Simulation summary

| crystal | space group | system | method | remark | result | experiment |
|---|---|---|---|---|---|---|
| ferroelectric LiNbO₃ | - | Pd_{Li}, sublattice concentration 1/14 | sX-LDA | doubtful | calculated widest band gap in the vicinity of the Fermi level 2.112 eV | LiNbO3 (R3c): optical gap 3.9 eV (single crystal, 298 K, approximate, absorption edge near 320 nm, undoped, unreduced) |
| CuAuSn | #139 | In_{Au}, sublattice concentration 1/10 | hybrid DFT (HSE06) | - | DOS near EF (about ±0.4 eV) 0.267 states/eV per atom | - |